GGA-PBEsol gives dimanganese arsenide(100) surface in P4/nmm, No. 129 (thickness t = 5.3 Å) a mean nearest-neighbour distance of 2.408 Å, a geometric slab thickness excluding atomic radii of 3.676 Å and a minimum nearest-neighbour distance of 2.395 Å.